Simulation summary

At the DFT (r2SCAN) level, LuHfAs2 (P-4m2) shows a magnetic moment of 0.00 μ_B/atom.